Simulation summary

tungsten (No. 229), ordered substitutional alloy with Ti occupying 1/16 of the W sites, neutral W₁₅Ti supercell, space group Pm-3m, uniaxial tension along [100], transverse stresses relaxed by RPBE (remark: not checked against measurements; earlier instabilities weren't tested) → ideal strength in tension (first peak of the true stress vs. strain curve) 28.6 GPa, engineering tensile strain at peak stress 16.1 %, solute-induced relative change in the host's ideal strength in tension 4.3 %